Calculated properties

We ran DD-RSH-CAM on Zr on Si's site in beta-Si3N4 (P63/m) (remark: this charge state isn't settled) and found that its shortest Zr–N bond length, q = -2 is 2.01 angstrom, its Zr off-site displacement, q = -2 is 0.34 angstrom, its shortest Zr–N bond length, q = -4 is 1.90 angstrom and its Zr off-site displacement, q = -4 is 0.59 angstrom. We ran DFT (r2SCAN) on Zr_Al in Al7GaN8 (Cm, no. 8) (alloy with ordered site occupancy, 4b crystallographic site with 4 adjacent nitrogen atoms, 1.89 Å away on average) (remark: this charge state isn't settled) and found that its shortest Zr–N bond length, q = 0 is 2.05 angstrom and its Zr off-site displacement, q = 0 is 0.23 angstrom.